Calculated properties

With r2SCAN with spin–orbit coupling, we obtain for Cu2ZnSiTe2Se2 (Fmm2, No. 42) (remark: The undoped crystal's own electrons and holes change the coefficient by 10 μV/K or more up to 10¹⁹ per cm³ at 600 K and up to 10¹⁹ at 900 K, and the second set's often at heavier doping and lower temperature too. Those values, of which some even have their sign reversed, hang on the gap, and on giving electrons and holes the same relaxation time. r2SCAN usually makes a gap too narrow. HSE06 gives these bands a gap of 0.85 eV) an intrinsic carrier concentration at 300 K of 1.7e+16 cm⁻³, an intrinsic carrier concentration at 600 K of 1.1e+18 cm⁻³ and an intrinsic carrier concentration at 900 K of 7e+18 cm⁻³.

Calculations on Ba2SrCaSb2O (Immm, No. 71) with HSE06 with spin–orbit coupling yield an intrinsic carrier concentration at 600 K of 1e+16 cm⁻³ and an intrinsic carrier concentration at 900 K of 2.4e+17 cm⁻³.